DFT results

crystal; case; theory; remark; energy change on filling the oxygen vacancy from ½N₂ (charge 0 before and -1 after, Fermi level at the conduction band edge, negative if favourable) [eV]; energy change on filling the oxygen vacancy from ½N₂ (charge +2 before and -1 after, Fermi level at the conduction band edge, negative if favourable) [eV]
single N-for-O substitution in an amorphous oxide with cation composition In:Ga:Zn = 1:3:2; O site, original bond lengths Ga–O 1.85 Å, In–O 2.06 and 2.12 Å, Zn–O 2.47 Å; HSE06 (relaxed in HSE06); "a learned potential made the glass; not checked against measurements, and a related check on crystals missed; one site in one model"; 0.23; -1.02